Compound, Symmetry, System, Theory, Result, observed
Pt2Rh3Al5, P4/mmm, -, MACE-MPA-0 (machine-learned potential), G_VRH 43.71 GPa; E_VRH 121.8 GPa; c11 202.6 GPa; c12 179.5 GPa; c13 180.0 GPa; c33 222.6 GPa, -
trigonal ZnHg5S2Te4, "P3m1, no. 156", at the lattice parameters of CdHg5S2Te4, PET-OMat-S (machine-learned potential), G_VRH 14.74 GPa; E_VRH 38.28 GPa; c11 53.68 GPa; c12 21.18 GPa; c13 18.27 GPa; c33 62.74 GPa, -
LaYO3, Imma, -, MACE-MPA-0 (machine-learned potential), G_VRH 53.04 GPa; E_VRH 138.7 GPa; polycrystalline Poisson's ratio ν (Hill average) 0.307; longitudinal sound speed in the polycrystalline material 5.740 km s⁻¹; S-wave velocity of the polycrystalline material 3.027 km s⁻¹; elastic Debye temperature θ_D 401.3 K, -
orthorhombic Ru3Ni5, "Cmmm, no. 65", -, MACE-MPA-0 (machine-learned potential), G_VRH 101.4 GPa; E_VRH 265.3 GPa; polycrystalline Poisson's ratio ν (Hill average) 0.308; longitudinal sound speed in the polycrystalline material 5.984 km s⁻¹; S-wave velocity of the polycrystalline material 3.154 km s⁻¹; elastic Debye temperature θ_D 456.8 K, -
InAl2B2BiSb4, Imm2, -, MACE-MPA-0 (machine-learned potential), G_VRH 18.72 GPa; E_VRH 50.32 GPa; polycrystalline Poisson's ratio ν (Hill average) 0.344; longitudinal sound speed in the polycrystalline material 3.720 km s⁻¹; S-wave velocity of the polycrystalline material 1.814 km s⁻¹; elastic Debye temperature θ_D 205.2 K, -
hexagonal MgAl2P2, "P6_3/mmc, no. 194", -, DFT-r2SCAN, G_VRH 50.02 GPa; E_VRH 123.7 GPa; c11 159.7 GPa; c12 42.94 GPa; c13 35.58 GPa; c33 157.0 GPa, -
fcc copper, -, -, PET-OMat-S (machine-learned potential), G_VRH 48.92 GPa; E_VRH 131.9 GPa; c11 177.9 GPa; c12 128.9 GPa; c44 77.51 GPa; polycrystalline Poisson's ratio ν (Hill average) 0.349, "shear modulus 46 GPa (fcc), Young's modulus 120 GPa (fcc), C11 176 GPa (single crystal, 0 K), C12 122 GPa (cubic, 298 K), C44 75 GPa (cubic, single crystal, 298 K), Poisson's ratio 0.35 (fcc)"
TlYbBr3, Pm-3m, -, MACE-MPA-0 (machine-learned potential), G_VRH 9.35 GPa; E_VRH 24.37 GPa; c11 45.90 GPa; c12 8.01 GPa; c44 5.58 GPa; polycrystalline Poisson's ratio ν (Hill average) 0.303, -
Zn2Hg2STe3, P3m1, -, MACE-MPA-0+D3(BJ) (machine-learned potential), G_VRH 14.45 GPa; E_VRH 39.32 GPa; c11 66.37 GPa; c12 39.13 GPa; c13 31.69 GPa; c33 86.32 GPa, -
triclinic C12H10Br2CdN2O4, "P-1, no. 2", -, rVV10, G_VRH 5.79 GPa; E_VRH 15.56 GPa; polycrystalline Poisson's ratio ν (Hill average) 0.344, -
hexagonal SnMg2F6, "P-62m, no. 189", -, SevenNet-0 (machine-learned potential), G_VRH 22.27 GPa; E_VRH 59.18 GPa; c11 94.88 GPa; c12 50.73 GPa; c13 35.00 GPa; c33 90.04 GPa, -
FeCo2Zn3, Cmmm, -, PET-OMat-S (machine-learned potential), G_VRH 40.94 GPa; E_VRH 111.4 GPa; polycrystalline Poisson's ratio ν (Hill average) 0.361; longitudinal sound speed in the polycrystalline material 4.770 km s⁻¹; S-wave velocity of the polycrystalline material 2.227 km s⁻¹; elastic Debye temperature θ_D 322.5 K, -